First-principles data

At the LAK on r²SCAN geometries level, a Zn atom (bonded to 4 O; 3.72 Å from the defect) at an O vacancy (charge 0; the missing O was bonded to 1 Ga and 2 Zn; nearest metals Ga at 1.6 Å, Zn at 1.7 Å, Zn at 2.1 Å, Zn at 2.9 Å and Ga at 3.0 Å) in a-InGaZnO4 at a low density of 5.24 g/cm³ (remark: such values missed their lab check; a learned potential made the glass; includes a lasting rearrangement of the glass) shows a ⁶⁷Zn quadrupolar coupling constant C_Q of 24.5 MHz.